Computed values

r²SCAN predicts that Co2Cu3NiAl6 (Pm) has a shortest bond length from Co to its first coordination sphere of 2.435 Å and a distance from Co to its farthest first-shell neighbor of 2.493 Å.
r²SCAN gives CoNi2Se4 (C2/m) a shortest bond length from Co to its first coordination sphere of 2.410 Å and a distance from Co to its farthest first-shell neighbor of 2.765 Å.